Calculations on AlSb:C (F-43m, N_C = 5.4×10²⁰ cm⁻³, 3.12% of Sb sites) (periodic impurity array (q = 0), undoped r2SCAN+rVV10 latt. params., w/o SOC) with HSE06 on r2SCAN geometries (remark: not checked against measurements) yield a ratio of free-hole concentration to dopant concentration of 1 and a calculated band gap of the pristine host of 1.739 eV.
With DFT-HSE06, we obtain for Ga on Al's site next to La on Al's site in alpha-Al2O3 in R-3c (charge +1, spin 1/2, about C1 symmetry, nucleus: O with 3 Al at 1.87 to 2.00 Å and 1 O at 2.13 Å, with the most spin) an isotropic hyperfine interaction with the oxygen-17 nucleus of -54.8 MHz, a uniaxial hyperfine constant b of the oxygen-17 nucleus (A∥ = a + 2b) of -95.0 MHz, a ¹⁷O nuclear quadrupole coupling e²Qq/h of -9.34 MHz, an electric field gradient asymmetry parameter of 0.31, a local spin population from Voronoi analysis of 0.580 electrons and a local s-channel spin population (PAW-sphere projection) of 0.011 electrons.
Calculations on a Hf atom (bonded to 6 O at 2.04 to 2.47 Å and 1 H at 2.05 Å; bonded to the added H; 2.9 Å into the monoclinic HfO2(001) from the electrode's outer plane) at interstitial H (1.8 Å into the monoclinic HfO2(001) from the electrode's outer plane) in a stack of m-phase HfO2(001) contacted on both sides by Ti3AlC(001) with PBEsol ΔSCF on r2SCAN geometries (remark: atoms' shifts narrowly missed their lab check; one small model of the interface; the stack's own moments are left out; a final state screened by an electron from the metal, up to 1 eV under the poorly screened one; the oxide's binding energies are probably too high) yield a Hf 4f binding energy relative to gas-phase HfF4 (solid referenced to the Fermi level, gas to the vacuum level) of -8.55 eV.
Calculations on Bi_Si-Si_i in Si (total spin moment of 0 μB in the +1 charge state and 1 μB in the 0 charge state, with a metastable structure in the +1 charge state) with DD-r2SCAN (remark: it has rearranged away from the named sites; such values missed their lab check) yield a Franck–Condon shift d_FC in charge state +1, from the geometry of charge state 0 of 0.03 eV, a Huang–Rhys factor S for relaxation in charge state +1 from the geometry of charge state 0 of 3.1, an effective phonon energy at charge +1, +1/0 configuration coordinate of 11 meV, a Franck–Condon shift d_FC in charge state 0, from the geometry of charge state +1 of 0.04 eV, a Huang–Rhys factor S for relaxation in charge state 0 from the geometry of charge state +1 of 3.2 and an effective phonon energy at charge 0, +1/0 configuration coordinate of 12 meV.
With optB88-vdW//rev-vdW-DF2, we obtain for adsorbed CH3C(CH2)N → adsorbed CH2C(CH2)N + adsorbed H on η2-CuAl(001) with Al/Cu termination, lattice axes labelled so that b < c < a (remark: not checked against measurements) a reaction energy with each species adsorbed separately of 0.15 eV.
With DD-r2SCAN, we obtain for Ir on Si's site in zinc-blende SiGe in F-43m (an ordered alloy, net spin 1 μB at charge 0 and 0 μB at charge -1) (remark: the same atoms are lower as another defect; the spin is unsure; such values missed their lab check) an E_em^vert (e⁻ capture, initial q = 0) of 0.08 eV, a vertical optical transition energy for electron ionization at q = -1 of 0.41 eV, a vertical PL energy, valence band hole captured by the defect at q = -1 of 0.68 eV and a vertical absorption energy for exciting a valence band electron to the defect at charge 0 of 1.02 eV.
With rev-vdW-DF2, we obtain for CH3CH2OH adsorbed on Rh(111) precovered with 1.9 (EtCp) per nm² (1.57 nm² cell) a total net Bader charge summed over the adsorbate atoms of -0.08 e, a ΔWF on adsorption of 0.18 eV and a highest unscaled harmonic adsorbate frequency ω_max of 3263 1/cm.
Calculations on the reaction NH3 → NH2* + H* (dissociative adsorption) on bare Ge(100) surface with buckled (asymmetric) dimers ordered p(2×2) (periodic surface cell, 1.28 nm²) with HSE06-D3(BJ)//r2SCAN+rVV10 (remark: not checked against measurements) yield an adsorption energy before reaction (negative if bound) of -1.19 eV, an E(product) − E(separated reactants) of -0.70 eV and a best-site reaction energy, separated reactants to product (best of the sites found) of -0.97 eV.
Calculations on Y_Hf-Zr_Hf in ferroelectric orthorhombic HfO2 (charge 0, spin 1/2, about C1 symmetry, nucleus: O with 3 Hf at 2.13 to 2.25 Å and 1 O at 2.35 Å, with the most spin) with r2SCAN on HSE06 geometries (remark: the electron may be partly the host's own) yield a ¹⁷O nuclear quadrupole coupling e²Qq/h of -7.79 MHz and a local spin population from Voronoi analysis of 0.519 electrons.
With r2SCAN-D4//ωB97X-D3(BJ), we obtain for the gas-phase protolysis TiCpCl3 + HBr → TiCpBrCl2 + HCl (remark: the same calculation in ωB97M-V missed its lab check on transition metals' reaction enthalpies) a 298 K reaction enthalpy of -0.8 kJ/mol.
Calculations on a Ga atom (bonded to 4 O; 2.39 Å from the defect) at an O vacancy holding two H (charge +2; as one H on metal and a hydroxyl; the missing O was bonded to 2 Ga and 1 Zn; nearest metals Ga at 1.8 Å, Ga at 2.1 Å, Zn at 2.5 Å, Ga at 2.9 Å and Ga at 3.1 Å) in amorphous Ga-Zn oxide (Ga:Zn = 5:1) with LAK on r2SCAN geometries (remark: such values missed their lab check; a learned potential made the glass) yield a ⁷¹Ga quadrupolar coupling constant C_Q of 16.0 MHz.
With DD-PBE0, we obtain for H_O in a-InNbO (In:Nb = 5:1) (site average) (remark: a learned potential made the glass; not checked against measurements; single trapped electrons weren't searched, and may be lower in hybrids; some of its traps are shallow in r2SCAN, and may ionise in a larger cell) a (+/-) level's depth below the conduction band minimum of -0.42 eV and a (+1/-1) charge transition level below the conduction band minimum, after any downhill hop in each charge state of -0.65 eV.